First-principles data

thermal ALD of CuAl2 on Al-terminated θ-CuAl2(001) from [CuCl]3, then Al(C2H5)3 (doses: 10 Pa for 2 s then 100 Pa for 10 s, with 5 s purges) was studied in a mean-field microkinetic model on r2SCAN+rVV10//rev-vdW-DF2 (worse than guessing on published processes) (remark: this model missed its lab check; growth from the precursor alone may be false; saturation is unsure, as dense layers rebuild the surface; self-limited growth, off the film's composition, with solid C favoured), where its net Al growth per cycle at 200 °C equals 0.0053 atoms/nm² and its net Cu growth per cycle at 200 °C equals 1.6 atoms/nm². thermal ALD of CoAl on Al/Co-terminated CoAl(110) from CoCp(CO)2, then AlI3, then H2 (doses: 10 Pa for 2 s then 100 Pa for 10 s then 100 Pa for 10 s, with 5 s purges) was studied in a mean-field microkinetic model on RPBE//rev-vdW-DF2 (worse than guessing on published processes) (remark: this model missed its lab check; the model has no sink for the precursor's carbon, so any that stays limits growth; no growth of CoAl; that may be false, as this functional puts deposition too far uphill), where its net Al growth per cycle at 200 °C equals 0.00 atoms/nm², its net Co growth per cycle at 200 °C equals 0.00 atoms/nm², its net Al growth per cycle at 300 °C equals 0.00 atoms/nm² and its net Co growth per cycle at 300 °C equals 0.00 atoms/nm². thermal ALD of Al3Ti on Al-terminated Al3Ti(110) from Ti(N(CH3)2)2Cl2, then AlCl3, then H2 (doses: 10 Pa for 2 s then 100 Pa for 10 s then 100 Pa for 10 s, with 5 s purges) was studied in a mean-field microkinetic model on rev-vdW-DF2 (worse than guessing on published processes) (remark: this model missed its lab check; growth from the precursor alone may be false; the model has no sink for the precursor's carbon, so any that stays limits growth; saturation is unsure, as dense layers rebuild the surface; etching, with solid C favoured; that may be false, as this functional puts deposition too far uphill; the amount may depend on the film's assumed reach; the precursor alone deposits more if its residues can form a compound), where its net Al growth per cycle at 400 °C equals -11 atoms/nm² and its net Ti growth per cycle at 400 °C equals -3.8 atoms/nm². Within a mean-field microkinetic model on RPBE//rev-vdW-DF2 (worse than guessing on published processes), thermal ALD of Al3Ta on Al-terminated Al3Ta(110) from TaCp(CO)4, then Al(N(CH3)2)3, then H2 (doses: 10 Pa for 2 s then 100 Pa for 10 s then 100 Pa for 10 s, with 5 s purges) (remark: this model missed its lab check; the model has no sink for the precursor's carbon, so any that stays limits growth; no growth of Al3Ta; that may be false, as this functional puts deposition too far uphill) is found to have a net Al growth per cycle at 200 °C of 0.00 atoms/nm² and a net Ta growth per cycle at 200 °C of 0.00 atoms/nm². Within a mean-field microkinetic model on rev-vdW-DF2 (worse than guessing on published processes), RhAl deposition on RhAl(110) (Al/Rh termination) by thermal ALD with successive [RhCl(PF3)2]2, Al(CH3)2Cl and H2 exposures (doses: 10 Pa for 2 s then 100 Pa for 10 s then 100 Pa for 10 s, with 5 s purges) (remark: this model missed its lab check; growth from the precursor alone may be false; self-limited growth, off the film's composition, with solid Rh2P favoured) is found to have a net Al growth per cycle at 200 °C of 3.5 atoms/nm² and a net Rh growth per cycle at 200 °C of 16 atoms/nm². Within a mean-field microkinetic model on optB88-vdW//rev-vdW-DF2 (worse than guessing on published processes), the thermal ALD cycle IrCl(CO)3 → purge → Al(CH3)3 → purge for IrAl on the Al/Ir-terminated (110) surface of IrAl (doses: 10 Pa for 2 s then 100 Pa for 10 s, with 5 s purges) (remark: this model missed its lab check; growth from the precursor alone may be false; the model has no sink for the precursor's carbon, so any that stays limits growth; saturation is unsure, as dense layers rebuild the surface; unlimited, CVD-like growth from an endless supply of gas, with solid C favoured) is found to have a net Al growth per cycle at 300 °C of 0.69 atoms/nm², a net Ir growth per cycle at 300 °C of 0.69 atoms/nm², a net Al growth per cycle at 400 °C of 0.36 atoms/nm² and a net Ir growth per cycle at 400 °C of 0.36 atoms/nm². NiAl thermal ALD on Al/Ni-terminated NiAl(110) with Ni(Me-amd)2/purge/AlH(CH3)2/purge cycles (doses: 10 Pa for 2 s then 100 Pa for 10 s, with 5 s purges, Me-amd: N,N'-dimethylacetamidinate) was studied in a mean-field microkinetic model on RPBE//rev-vdW-DF2 (worse than guessing on published processes) (remark: this model missed its lab check; growth from the precursor alone may be false; the precursor already loosens a ligand as it lands; the model has no sink for the precursor's carbon, so any that stays limits growth; saturation is unsure, as dense layers rebuild the surface; unlimited, CVD-like growth from an endless supply of gas, off the film's composition, with solid C favoured; the co-reactant alone keeps depositing its own metal), where its net Al growth per cycle at 400 °C equals 5.0 atoms/nm² and its net Ni growth per cycle at 400 °C equals 0.89 atoms/nm². thermal ALD of Al3Sc on Al/Sc-terminated Al3Sc(111) from Sc(Me-amd)Cp2, then AlH(CH3)2 (doses: 10 Pa for 2 s then 100 Pa for 10 s, with 5 s purges, Me-amd: N,N'-dimethylacetamidinate) was studied in a mean-field microkinetic model on r2SCAN+rVV10//rev-vdW-DF2 (worse than guessing on published processes) (remark: this model missed its lab check; the model has no sink for the precursor's carbon, so any that stays limits growth; the cycles deposit an excess of the co-reactant's metal, with solid AlN favoured; the co-reactant alone keeps depositing its own metal), where its net Al growth per cycle at 200 °C equals 20 atoms/nm², its net Sc growth per cycle at 200 °C equals 0.00 atoms/nm², its net Al growth per cycle at 300 °C equals 4100 atoms/nm², its net Sc growth per cycle at 300 °C equals 0.00 atoms/nm², its net Al growth per cycle at 400 °C equals 220000 atoms/nm² and its net Sc growth per cycle at 400 °C equals 0.00 atoms/nm². Within a mean-field microkinetic model on optB88-vdW//rev-vdW-DF2 (worse than guessing on published processes), thermal ALD of RuAl on Al-terminated RuAl(100) from Ru(chd)(CO)3, then Al(C2H5)3 (doses: 10 Pa for 2 s then 100 Pa for 10 s, with 5 s purges, chd: 1,3-cyclohexadiene) (remark: this model missed its lab check; growth from the precursor alone may be false; the model has no sink for the precursor's carbon, so any that stays limits growth; the cycles deposit an excess of the co-reactant's metal, with solid Al2O3 favoured; the co-reactant alone keeps depositing its own metal) is found to have a net Al growth per cycle at 300 °C of 24 atoms/nm² and a net Ru growth per cycle at 300 °C of 0.00 atoms/nm². the Al-terminated TiAl(110) surface (γ phase) dosed with TiCl4 and then AlH(CH3)2 during thermal ALD of TiAl (doses: 10 Pa for 2 s then 100 Pa for 10 s, with 5 s purges) was studied in a mean-field microkinetic model on r2SCAN+rVV10//rev-vdW-DF2 (worse than guessing on published processes) (remark: this model missed its lab check; some by-products' volatility is assumed; saturation is unsure, as dense layers rebuild the surface; the slab's lower magnetic state isn't used; no growth of TiAl, with solid TiC favoured; that may be false, as this functional puts deposition too far uphill; not yet steady), where its net Al growth per cycle at 100 °C equals 0.00 atoms/nm² and its net Ti growth per cycle at 100 °C equals 0.0064 atoms/nm².